{"formula": "Ti4CSb2", "case": "thin (001)-oriented layer, about 14 Å thick (on the ordered crystal's own axes), with V for the outermost Ti", "xc": "r2SCAN meta-GGA", "magnetic moment per atom [μ_B/atom]": 0.28}
{"formula": "3C-carborundum", "sg": "F-43m, No. 216", "case": "Cl replacing C, 1 in 27", "xc": "GGA-PBEsol", "remark": "doubtful", "total spin moment ms of the cell [μB]": 0.404, "maximum site-projected spin moment [μB]": 0.005}
{"formula": "Na2Ti3O7-type lithium trititanate", "case": "Nb replacing Ti (site 3 of 3), 1 in 12", "xc": "r2SCAN meta-GGA", "remark": "doubtful", "total spin moment ms of the cell [μB]": 0.333, "maximum site-projected spin moment [μB]": 0.193}
{"formula": "MgMnRhPt(110)", "sg": "F-43m, No. 216", "case": "4.3 Å film", "xc": "PBEsol+SOC", "surface energy [J/m²]": 1.70}
{"formula": "gray arsenic", "sg": "R-3m, No. 166", "case": "2D sheet, 2 layers", "xc": "HSEsol", "valence band maximum below the vacuum level [eV]": 5.40}
{"formula": "Pt2Pd4GeSi2", "sg": "P1", "case": "neutral Ge-on-Si antisite (site 2 of 2), 27-atom cell", "xc": "HSE06 hybrid DFT", "density of states within about 0.4 eV of the Fermi energy [states/eV per atom]": 0.167}
{"formula": "InAl3P2As2", "sg": "P1", "case": "neutral P-on-Al antisite (site 3 of 3), 32-atom cell", "xc": "r2SCAN meta-GGA", "calculated widest band gap in the vicinity of the Fermi level [eV]": 0.616, "calculated energy gap between occupied and unoccupied states [eV]": 0.616}
{"formula": "RhAgP2O8", "sg": "P-1, No. 2", "case": "neutral Ag on the P site, 36-atom cell", "xc": "r2SCAN meta-GGA", "avg. 1NN radial relaxation around the defect (+ outward, − inward) [Å]": 0.325, "maximum host-atom displacement [Å]": 0.915}
{"formula": "Pt2NiZn", "sg": "I4/mmm", "case": "(100) surface, 3.9 Å film", "xc": "AM05", "magnetic moment per atom [μ_B/atom]": 0.13}
{"formula": "enargite Cu3AsS4", "case": "Fe replacing As, 1 in 4", "xc": "optPBE-vdW", "density of states within about 0.4 eV of the Fermi energy [states/eV per atom]": 0.303, "DOS spin polarization near EF [%]": 17.74, "total spin moment ms of the cell [μB]": 3.002, "maximum site-projected spin moment [μB]": 2.521}
{"formula": "ZrTiCu(100)", "sg": "P4/nmm, No. 129", "case": "7.6 Å film", "xc": "HISS", "remark": "doubtful: it includes the strain energy of another functional's geometry", "surface energy [J/m²]": 2.16}
{"formula": "CaAsN", "sg": "P21/m, No. 11", "case": "neutral N-site vacancy, 48-atom cell", "xc": "DFT-LDA", "calculated energy gap between occupied and unoccupied states [eV]": 0.000}
{"formula": "Sc3As2(010)", "sg": "Pnma, No. 62", "case": "7.7 Å film", "xc": "DFT-LDA", "electron work function [eV]": 3.64}
{"formula": "Hf2VPd2Ni2As4", "sg": "Pm, No. 6", "xc": "r2SCAN meta-GGA", "a-axis length [Å]": 6.343, "length of lattice vector b [Å]": 3.842, "lattice parameter c [Å]": 7.344}
{"formula": "Y2ZnIn", "sg": "Fm-3m, No. 225", "xc": "r²SCAN+SOC", "atomic volume [Å3/atom]": 24.7}
{"formula": "Y2IrNiB2N2", "sg": "P-4m2", "xc": "r2SCAN meta-GGA", "density of states within about 0.4 eV of the Fermi energy [states/eV per atom]": 0.280}
{"formula": "Mg9In4", "sg": "I4/m, No. 87", "xc": "r2SCAN meta-GGA", "density of states within about 0.4 eV of the Fermi energy [states/eV per atom]": 0.356}
{"formula": "W3MoS6Se2", "sg": "Imm2, No. 44", "case": "Te replacing Se, 1 in 4", "xc": "HSE06+D3(BJ)", "remark": "doubtful: it includes the strain energy of another functional's geometry", "ΔE_sub [eV]": 0.99}
{"formula": "La18Ir3Co2Ni", "sg": "P-1, No. 2", "xc": "HSE06 hybrid DFT", "calculated band gap [eV]": 0.00}
{"formula": "Sc3Pd2", "sg": "R-3, No. 148", "case": "W replacing Sc (10-fold site), 1 in 18", "xc": "r²SCAN-L", "density of states within about 0.4 eV of the Fermi energy [states/eV per atom]": 1.037}
{"formula": "HfPd2P2", "sg": "P-3m1, No. 164", "case": "neutral Pd-site vacancy, 30-atom cell", "xc": "GGA-PBEsol", "density of states within about 0.4 eV of the Fermi energy [states/eV per atom]": 0.549}
{"formula": "Sr2AgGa3Al4", "sg": "P-4m2, No. 115", "xc": "r2SCAN meta-GGA", "remark": "doubtful", "density of states within about 0.4 eV of the Fermi energy [states/eV per atom]": 0.239}
{"formula": "Cs3Y3Zn3BiSe8", "sg": "P1, No. 1", "case": "close pair", "xc": "PET-MAD-S 1.6 (machine-learned potential)", "binding energy Eb of the defect pair (negative for attraction) [eV]": -0.849}
{"formula": "La3AuGa2", "sg": "P4/mmm", "case": "(110) surface, 10.6 Å film", "xc": "r2SCAN meta-GGA", "average nearest-neighbor distance ⟨dNN⟩ [Å]": 3.141, "geometric slab thickness excluding atomic radii [Å]": 8.034, "minimum atomic pair distance r_min [Å]": 3.068}